Computed values

| Compound | Space group | Theory | Remark | Net moment [μB/atom] |
|---|---|---|---|---|
| lithium chromium sulfide LiCrS₂ | P3̄m1 | DFT (PBEsol) | - | 0.00 |
| Gd₃BiO₄I₄ | Amm2 | r2SCAN+rVV10 | the magnetic order is undecided | 0.00 |
| Li₉SbAs₂ | I4/mmm | HSE06 hybrid DFT | - | 0.00 |
| ruthenium rhodium germanide Ru₃RhGe₄ | R3 | r2SCAN meta-GGA | - | 0.12 |